First-principles data

Q: What does RPBE//rev-vdW-DF2 give for the reaction NiCp2* → Ni(Cp)* + (Cp)* on Ni-terminated δ-Ni2Si(100) (axes b < a < c) (remark: this method puts whole depositions too far uphill)?
A: The reaction energy with each species adsorbed separately is -1.60 eV.

Task: estimate the RPBE//rev-vdW-DF2 result for CHNH₂* → CNH₂* + H* on Ru(0001) (remark: not checked against measurements).
Answer: reaction energy with each species adsorbed separately -0.55 eV

Task: estimate the r2SCAN+rVV10//rev-vdW-DF2 result for the reaction Ir(MeCp)(cod)* + O* → Ir(MeCp)* + cyclo[CH(O)CH2CH2CHCHCH2CH2CH]* on Ir(111) (cod: 1,5-cyclooctadiene) (remark: this method puts whole depositions too far uphill).
Answer: reaction energy with each species adsorbed separately -2.24 eV

Task: estimate the RPBE//rev-vdW-DF2 result for the formation of surface-bound C₆H₆ and O from adsorbed cyclo[CH(O)CHCHCHCHCH] on Mo(111) (remark: not checked against measurements).
Answer: reaction energy with each species adsorbed separately -1.08 eV

Task: estimate the rev-vdW-DF2//r2SCAN+rVV10 result for the reaction HfCp2Cl2 → Hf(C5H5)2Cl* + Cl* (HfCp2Cl2 = dichlorobis(cyclopentadienyl)hafnium) at a full inhibitor layer of aniline (bound by aniline → C6H6N* + ½ H2; 5.4 per nm²), less one molecule per cell, on bare Cu(111) (1.48 nm² cell) (remark: not checked against measurements; a product has no bond to the surface, and might desorb; a surface atom is drawn up, over an unknown barrier).
Answer: energy change of reaction from isolated reactants to adsorbed products 1.69 eV

Q: What does rev-vdW-DF2//r2SCAN+rVV10 give for the reaction [C2H5O]* + HfCl4 → Cl* + [C2H5O]HfCl3 at a full inhibitor layer of ethanol (bound by EtOH + OH* → C2H5O* + H2O; 4.1 per nm²), less one molecule per cell, on amorphous TiO₂ with 4.1 OH/nm² (slab cell with a surface area of 1.46 nm²) (remark: not checked against measurements; in the adsorbed product the ligand only bridges to the surface; one patch of a glass that a learned potential made)?
A: The energy change of reaction from isolated reactants to adsorbed products is -1.56 eV.

Q: What does r2SCAN+rVV10//rev-vdW-DF2 give for the reaction TiCpCl2* → TiCpCl* + Cl* on Al-terminated Al3Ti(110) (remark: this method puts whole depositions too far uphill; may include the slab's own magnetism)?
A: The reaction energy with each species adsorbed separately is 0.38 eV.

Q: What does RPBE//rev-vdW-DF2 give for the reaction Al(CH3)(Cp)* → Al(Cp)* + CH3* on Al-terminated RuAl(100) (remark: this method puts whole depositions too far uphill)?
A: The reaction energy with each species adsorbed separately is -0.12 eV.

Q: What does r2SCAN+rVV10//rev-vdW-DF2 give for the reaction Ti(CH3CH(CH3)O)4* → Ti(CH3CH(CH3)O)3(CH3C(CH3)O)* + H* on Si-terminated C49-TiSi2(021) (axes a < c < b) (remark: this method puts whole depositions too far uphill)?
A: The reaction energy with each species adsorbed separately is -0.42 eV.

Task: estimate the ωB97M-V//r2SCAN+rVV10 result for the reaction [C4H7O2]* + HfCl4 → Cl* + [C4H7O2]HfCl3 at a full inhibitor layer of butanoic acid (bound by nPrCOOH + NH2* → C4H7O2* + NH3; 4.3 per nm²), less one molecule per cell, on a-Si₃N₄ slab terminated by NH₂ (4.3 nm⁻²) and NH (4.3 nm⁻²) (slab cell with a surface area of 1.16 nm²) (remark: not checked against measurements; its edge-sharing tetrahedra may be unusually reactive; one patch of a glass that a learned potential made; the slab has a lower form).
Answer: energy change of reaction from isolated reactants to adsorbed products -0.92 eV and overall energy change of reaction from isolated reactants to isolated products 0.43 eV

Task: estimate the rev-vdW-DF2 result for the reaction SiOC(CH3)(CHC(CH3)(O))* → acac* + Si* on Ni/Si-terminated NiSi(111) (acac: acetylacetonate) (remark: not checked against measurements; the surface itself rearranges).
Answer: reaction energy with each species adsorbed separately -0.62 eV

Q: What does optB88-vdW//rev-vdW-DF2 give for Mo(NH₂)Br₂* dissociation to Mo(NH)Br₂* and H* on the Mo/N termination of β-Mo₂N(001) (remark: this method puts whole depositions too far uphill)?
A: The reaction energy with each species adsorbed separately is 0.05 eV.

Task: estimate the rev-vdW-DF2 result for the reaction MoH2(Cp)* → MoH2* + (Cp)* on Si-terminated Mo3Si(110) (remark: this method puts whole depositions too far uphill).
Answer: reaction energy with each species adsorbed separately 1.74 eV

Task: estimate the optB88-vdW//rev-vdW-DF2 result for CH₃CHCH* → CH₃CHC* + H* on Co(0001) (remark: not checked against measurements).
Answer: reaction energy with each species adsorbed separately -0.30 eV

Q: What does rev-vdW-DF2//r2SCAN+rVV10 give for the reaction MoCl5 → MoCl4* + Cl* at a full inhibitor layer of acetic acid (bound by AcOH + OH* → C2H3O2* + H2O; 4.5 per nm²), less one molecule per cell, on hydroxylated (-111) surface of monoclinic ZrO₂, with 4.5 bridging OH groups per nm² (slab cell with a surface area of 1.33 nm²) (remark: not checked against measurements)?
A: The energy change of reaction from isolated reactants to adsorbed products is -0.51 eV.

Q: What does optB88-vdW//r2SCAN+rVV10 give for the reaction CF3COOH → O2CCF3* + H* (opening one of the surface's Si-O bonds) on methylated amorphous SiO₂ with 2.8 Si-CH₃/nm² and 1.4 OH/nm² (model of SiOCH) (slab cell with a surface area of 1.45 nm²) (remark: not checked against measurements; one patch of a glass that a learned potential made; the slab may have a lower form)?
A: The energy change of reaction from isolated reactants to adsorbed products is 0.02 eV.

Task: estimate the r2SCAN+rVV10 result for the reaction MoOCl4 → MoOCl3* + Cl* at a full inhibitor layer of butanal (bound by butanal → C4H7O* + ½ H2; 5.6 per nm²), less one molecule per cell, on clean (100) surface of TiN (slab cell with a surface area of 1.78 nm²) (remark: not checked against measurements; other bonds change too).
Answer: energy change of reaction from isolated reactants to adsorbed products -3.08 eV

Task: estimate the RPBE//rev-vdW-DF2 result for the Langmuir–Hinshelwood reaction between Al(N(CH₃)₂)2* and ScBr₃* yielding Al(N(CH₃)₂)2Br* and ScBr₂* on the Al/Sc-terminated Al₃Sc(111) slab (remark: this method puts whole depositions too far uphill).
Answer: reaction energy with each species adsorbed separately 0.95 eV

Task: estimate the rev-vdW-DF2//r2SCAN+rVV10 result for the reaction O-H* + O-MoF5* → (O)2MoF4* + HF (later ligand exchange; following O-H* + MoF6 → O-MoF5* + HF; the grafted Mo is bonded to one O of the surface) on hydroxylated α-Al2O3(0001), with 15.3 bridging OH per nm² (1.37 nm² cell) (remark: not checked against measurements).
Answer: reaction energy to the separated products 1.11 eV, ΔEr at the best site identified, products at infinite separation 0.58 eV, pre-desorption reaction energy (to adsorbed products) 0.48 eV and E_des of the gaseous product 0.63 eV

Task: estimate the RPBE//r2SCAN+rVV10 result for the etch step (*Si)2SiBr2 → the surface without it + SiBr2(g) (SiBr2 leaving; once the site has reacted with 1 Br2) on Si(100)-(2×1):Br with one Br on each dimer atom (A = 1.18 nm² per surface cell) (remark: r2SCAN+rVV10 missed its lab check on desorption; includes the strain of a crowded layer; one ligand starts as a bridge to another atom).
Answer: reaction energy to the separated products -1.30 eV

Task: estimate the rev-vdW-DF2 result for the formation of surface-bound C₆H₆ and O from adsorbed cyclo[CH(O)CHCHCHCHCH] on Rh(111) (remark: not checked against measurements).
Answer: reaction energy with each species adsorbed separately -1.00 eV

Task: estimate the r2SCAN+rVV10//rev-vdW-DF2 result for the Langmuir–Hinshelwood step HCl* + O* → OH* + Cl* on Si-terminated NiSi₂(111) (remark: not checked against measurements).
Answer: reaction energy with each species adsorbed separately -2.48 eV

Task: estimate the HSE06-D3(BJ)//r2SCAN+rVV10 result for the reaction SiH2Cl2(g) → SiH2Cl* + Cl* (dissociative adsorption; SiH2Cl goes to the Si atom and Cl to the Sb atom) at the two atoms of one dimer (bare Si and bare Sb) on otherwise H-covered Si(001)-2×1 (2.36 nm² cell) (remark: not checked against measurements; other bonds change too; the surface rearranged as it relaxed).
Answer: reaction energy relative to the separated reactants -0.20 eV

Task: estimate the rev-vdW-DF2 result for the reaction AlH3(N(CH3)3)* → AlH2(N(CH3)3)* + H* on Al-terminated γ-TiAl(110) (remark: this method puts whole depositions too far uphill).
Answer: reaction energy with each species adsorbed separately -0.25 eV

Task: estimate the RPBE//r2SCAN+rVV10 result for the etch step *AgF + *F → AgF2(g) (the Ag is an adatom, and takes F from the terrace) on Ag(111) with 3.5 F/nm² on the terrace (A = 1.15 nm² per surface cell) (remark: not checked against measurements).
Answer: energy change of the surface reaction up to the adsorbed products, without desorption -0.21 eV and reaction energy to the adsorbed product in its lowest form found -0.27 eV

Task: estimate the r2SCAN+rVV10//rev-vdW-DF2 result for Al(CH₃)₂* dissociation into Al(CH₃)* and CH₃* on the Al-terminated θ-CuAl₂(001) surface (remark: this method puts whole depositions too far uphill).
Answer: reaction energy with each species adsorbed separately -0.07 eV

Q: What does r2SCAN+rVV10 give for the reaction Al-O + HF → Al-F + H-O of one molecule with one Al-O bond in amorphous-phase Zr₂Al₂O₇ (at one 1.75 Å bond between the attacked Al (bonded to 4 O) and the leaving O (bonded to 2 Al and 1 Zr, at 108° and 112° to the bond), selected for its low transition state) (remark: this method missed its lab check on reaction energies; a learned potential made the glass; other bonds change too; the search is unsure in glasses with a metal; the molecule falls apart with no barrier; the attacked bond doesn't fully break)?
A: The product-state energy with the free molecule plus empty glass as the zero of energy (negative = more stable) is -1.06 eV.

Task: estimate the r2SCAN+rVV10//rev-vdW-DF2 result for the fragmentation of surface-bound W((CH₃)₃CN)2 into the adsorbates W((CH₃)₃CN) and (CH₃)₃CN on the tungsten (110) face (remark: this method puts whole depositions too far uphill; a bond is so stretched that an adsorbate may be little more than its pieces; a ligand is bound by another atom than usual).
Answer: reaction energy with each species adsorbed separately -0.83 eV

Task: estimate the optB88-vdW//rev-vdW-DF2 result for the surface reaction Al(CH₃)₂* + TaI₅* ⟶ Al(CH₃)₂I* + TaI₄* on the Al-terminated Al₃Ta(110) slab (remark: this method puts whole depositions too far uphill).
Answer: reaction energy with each species adsorbed separately -1.55 eV

Task: estimate the rev-vdW-DF2//r2SCAN+rVV10 result for the reaction SiMe3(NMe2) → SiC5H15N(H)* (in which the surface's O-H bond parts, with what it took from the surface in brackets; SiMe3(NMe2) = (dimethylamino)trimethylsilane) on hydroxylated rutile SnO2(110), with 4.7 terminal OH and 4.7 bridging OH per nm² (slab cell with a surface area of 1.29 nm²) (remark: not checked against measurements; sensitive to the slab's thickness).
Answer: energy change of reaction from isolated reactants to adsorbed products -0.84 eV

Q: What does RPBE//rev-vdW-DF2 give for SiBr₃Cl_ads → SiBr₃_ads + Cl_ads on silicon-terminated tetragonal MoSi₂(112) (remark: not checked against measurements)?
A: The reaction energy with each species adsorbed separately is -1.46 eV.

Q: What does rev-vdW-DF2//r2SCAN+rVV10 give for the ligand transfer F* + Zn(C2H5)2 → C2H5* + ZnF(C2H5), which hands C2H5 to a top Ga atom (originally bonded to 3 F and 2 O) on β-Ga₂O₃(010) slab with a fluorinated surface holding 11.6 F per nm² (A = 1.37 nm² per surface cell) (remark: not checked against measurements; the product has a lower form; the surface is metastable, as it has a lower form)?
A: The ΔEr from isolated reactants to desorbed products is 0.22 eV and the desorption energy (E_des) of the gas-phase product is 1.84 eV.